r²SCAN+rVV10 predicts that one H2O molecule on free-standing monolayer h-BN with a ten-atom hole (two fused rings) whose 8 rim atoms each carry one H (the relaxed defect's two sides differ, and one is called the upper, dissociated) (remark: bonds of the sheet break open; the molecule pulls one of the sheet's atoms from its place; H2 comes free of the sheet; one such state, which may not be the lowest) has a Bader charge of the molecule's atoms together of -2.05 e, a shortest distance from the molecule's O to the sheet's B of 1.38 Å, a shortest distance from the molecule's O to the sheet's H of 0.97 Å, a shortest distance from the molecule's H to the sheet's B of 1.19 Å, a shortest distance from the molecule's H to the sheet's H of 0.74 Å and a net spin moment of 0.00 μB.